Simulation summary

Pd2Co2Ni2SiGe2 [Pm] was studied in r2SCAN meta-GGA (remark: doubtful), where its density of states within about 0.4 eV of the Fermi energy equals 0.414 states/eV per atom, its spin polarization around the Fermi energy equals -39.48 %, its largest atomic spin magnetic moment equals 1.675 Bohr magnetons and its mixing energy relative to Pd₂Co₂Ni₂Ge₃ and Pd₂Co₂Ni₂Si₃ in the Amm2 structure equals -17.34 meV/atom.
Within r2SCAN meta-GGA, the (100) surface of Hf4 N4 V1 [#87] (10.3 Å film) is found to have a surface energy of 2.13 J m⁻².
Within WC, IrCoRhAl4 [Amm2] is found to have a theoretical bandgap of 0.00 eV.
ZrRh6Ga [P4/mmm] was studied in r2SCAN meta-GGA, where its density of states within about 0.4 eV of the Fermi energy equals 0.819 states/eV per atom.
Within N12, the point defect V_Zn⁰ in Al1 Cu2 Sc4 Zn1 [#166] (32-atom cell) is found to have a density of states within about 0.4 eV of the Fermi energy of 0.938 states/eV per atom.
The point defect C_N (site 3 of 4) in N7 Sc4 Y3 [#71] (1 in 14) was studied in r2SCAN meta-GGA, where its length of lattice vector a equals 3.324 Å, its b-axis lattice constant equals 4.680 Å, its c-axis lattice parameter equals 23.32 Å, its average nearest-neighbor distance at the 6-coordinate dopant site equals 2.388 Å and its relative variation of the volume per atom equals 0.781 %.
Within r2SCAN meta-GGA, the point defect V_In⁰ (site 1 of 2) in indium sulphide (In₂S₃) [#70] (40-atom cell) is found to have a total magnetic moment per cell of 3 Bohr magnetons and a largest atomic spin magnetic moment of 0.569 Bohr magnetons.
The point defect Zn_Al in Al1 Ba1 Pd2 [#166] (1 in 8) was studied in AM05, where its density of states within about 0.4 eV of the Fermi energy equals 0.452 states/eV per atom.
Within HSEsol, In substituting for Ru (14-fold site) in Ru2PtNiAl4 [P4mm] (1 in 8) is found to have a density of states within about 0.4 eV of the Fermi energy of 0.212 states/eV per atom.
Within HSE06 hybrid DFT, Au3 Bi1 Sn3 [#148] is found to have a density of states within about 0.4 eV of the Fermi energy of 0.364 states/eV per atom.
Within DFT-LDA, the point defect Ag_Ni (next to 3 Al, 1 Cu, 3 Ni and 4 Ti) in Al2 Cu1 Ni3 Ti2 [#156] (1 in 12) is found to have a density of states within about 0.4 eV of the Fermi energy of 0.613 states/eV per atom.
Within r2SCAN meta-GGA, In5GaAs2Sb4 [Cm] is found to have a theoretical bandgap of 0.00 eV.
Within OFR2, the point defect Ni_Cu (13-fold site) in Cu3 Ta1 [#123] (1 in 24) is found to have a density of states within about 0.4 eV of the Fermi energy of 0.596 states/eV per atom.
Within WC, the (110) surface of In1 Ru1 Zr1 [#63] (8.1 Å film) (remark: doubtful: it includes the strain energy of another functional's geometry) is found to have a surface energy of 1.84 J m⁻².
Within HISS, the (11-20) surface of As1 Ba2 Pt6 Si1 [#166] (10.0 Å film) is found to have a WF of 4.27 eV.
Within r2SCAN meta-GGA, Ge1 Mn1 Sc1 [#62] (remark: not the ground state) is found to have a volume per atom of 17.6 Å^3/atom.